Computed values

At the MS-B86bl level, Zr3BN in R32 (remark: doubtful: it includes the strain energy of another functional's geometry) shows a ΔE_f of -0.91 eV atom⁻¹.
At the LDA level, RbKNaSb in P63mc shows a ΔE_f of -0.53 eV atom⁻¹.
At the vdW-DF-C09 level, Sr2MgS3 in P-3m1 shows a ΔE_f of -2.25 eV atom⁻¹.
According to PET-OMAD-S (machine-learned potential), HfPdSi in P-62m has a ΔE_f of -0.98 eV atom⁻¹.
At the PET-MAD-S 1.6 (machine-learned potential) level, ordered Sn0.5Ge2.5Nb2 in R3m shows a ΔE_f of 0.09 eV atom⁻¹.
At the HSE06 level, Mn2CoZn in P4mm shows a ΔE_f of -0.02 eV atom⁻¹.
At the HSE06 level, PdPt7Si4 in I-42m shows a ΔE_f of -0.86 eV atom⁻¹.
At the RPA@r²SCAN level, ordered Hf2.5Ti0.5Sn in I4/mmm shows a ΔE_f of -0.27 eV atom⁻¹.
At the r²SCAN+SOC level, Ga3BNSb3 in Cm shows a ΔE_f of 0.12 eV atom⁻¹.
According to PBEsol, BAl3P3As in Pm has a ΔE_f of -0.31 eV atom⁻¹.
At the PBEsol level, Fe2Zn2OSe3 in C222 shows a ΔE_f of -0.43 eV atom⁻¹.
According to PET-MAD-S 1.6 (machine-learned potential), LaAu4In2 in I4/mmm has a ΔE_f of -0.53 eV atom⁻¹.
At the r²SCAN+D4 level, Cs3RbAuI2Cl in Pm shows a ΔE_f of -1.58 eV atom⁻¹.
At the MACE-MPA-0 (machine-learned potential) level, Hf2PdAg in P4/mmm shows a ΔE_f of -0.28 eV atom⁻¹.
According to r²SCAN+rVV10, CdBi2PbO6 in R3 has a ΔE_f of -1.24 eV atom⁻¹.
According to r2SCAN, HfTaSi2O7 in C2 has a ΔE_f of -2.79 eV atom⁻¹.